1. BaGeTeO6 (space group P-6c2), (0001) surface plane, terminated by half a layer of Ba over 3 O, from the bulk band edges: DFT (r2SCAN) ionization potential 4.30 eV
2. hafnium titanate (space group I41/a), (101) surface plane, terminated by O over Hf, from the bulk band edges: hybrid DFT (HSE06) ionization potential 7.03 eV
3. SrCuSbOSe2 (space group P21/m), (10-1) surface plane, terminated by Cu over Se, from the bulk band edges: DFT (r2SCAN) ionization potential 4.59 eV
4. barium antimonate (space group P-31m), (0001) surface plane, terminated by half a layer of Ba over 3 O, from the bulk band edges: DFT (r2SCAN) ionization potential 4.85 eV
5. Sr3MgPtO6 (space group R-3c), (10-11) surface plane, terminated by Sr over O, from the bulk band edges: hybrid DFT (HSE06) ionization potential 4.76 eV
6. copper(II) tungstate (space group P-1), (001) surface plane, terminated by O over Cu, from the bulk band edges: DFT (r2SCAN) ionization potential 6.62 eV
7. MoO3 (space group Pc), (10-1) surface, ending in half a plane of O over 2 O and Mo2O, from the bulk band edges: DFT (r2SCAN) ionization potential 9.14 eV [measured: MoO3 (Pnma): ionisation energy 9.5 eV]
8. Ca2BiVO6 (space group Cmc21), (110) surface plane, terminated by O over CaO, from the bulk band edges: hybrid DFT (HSE06) ionization potential 5.92 eV
9. InAlS3 (space group Cmc21), (010) surface plane, terminated by S over S and Al, from the bulk band edges: hybrid DFT (HSE06) ionization potential 7.46 eV
10. thortveitite-type Mg2As2O7 (space group C2/m), (111) surface, ending in O over O and Mg, from the bulk band edges: hybrid DFT (HSE06) ionization potential 8.67 eV
11. PdTe2O5 (space group C2/c), (110) surface plane, terminated by Te (out of TeO2) over O, 2 O (out of TeO2) and Te, from the bulk band edges: r2SCAN+rVV10 ionization potential 4.56 eV
12. C14H14Cl2N4Pb (space group P2/c), (001) surface plane, terminated by Cl (out of CCl) over H, Pb, C, NH, CCl and H, from the bulk band edges: hybrid DFT (HSE06) ionization potential 6.80 eV
13. wurtzite boron arsenide (space group P63mc), (11-20) surface plane, terminated by BAs over BAs, from the bulk band edges: DFT (r2SCAN) ionization potential 4.67 eV
14. chalcopyrite cadmium germanium phosphide (space group I-42d), (110) surface plane, terminated by P over CdGe, from the bulk band edges: DFT (r2SCAN) ionization potential 5.34 eV
15. SrCd2As2 (space group P-3m1), (10-12) surface plane, terminated by As over Cd, from the bulk band edges: r2SCAN+rVV10 ionization potential 4.42 eV
16. PbSnTe2 (space group R-3m), (10-14) surface plane, terminated by PbSnTe2 over PbSnTe2, from the bulk band edges: hybrid DFT (HSE06) ionization potential 4.44 eV
17. Ba3Sc2WO9 (space group P-3m1), (10-10) surface plane, terminated by half a layer of O over BaSc, from the bulk band edges: hybrid DFT (HSE06) ionization potential 7.02 eV
18. Sb2AsS2 (space group C2/m), (100) surface plane, terminated by Sb over S and AsS, from the bulk band edges: r2SCAN+rVV10 ionization potential 4.13 eV
19. SrRh2F11 (space group I4/mcm), (110) surface plane, terminated by 4 F over Rh2F4, from the bulk band edges: DFT (r2SCAN) ionization potential 8.95 eV
20. Ti3SnO8 (space group Immm), (011) surface plane, terminated by 2 O over TiSn, from the bulk band edges: hybrid DFT (HSE06) ionization potential 8.71 eV
21. Zn4Se3S (space group P-43m), (110) surface, ending in Zn2Se2 over Zn2SeS, from the bulk band edges: hybrid DFT (HSE06) ionization potential 6.43 eV
22. Ge7Si9 (space group P1), (1-20) surface, ending in Ge4Si4 over Ge3Si5, from the bulk band edges: hybrid DFT (HSE06) ionization potential 5.00 eV
23. Na2MnP2O7 (space group P-1), (01-1) surface, ending in NaO over O, from the bulk band edges: r2SCAN+U ionization potential 5.89 eV
24. BaCr10S16 (space group P-1), (010) surface plane, terminated by 2 S over 2 Cr, from the bulk band edges: hybrid DFT (HSE06) ionization potential 7.12 eV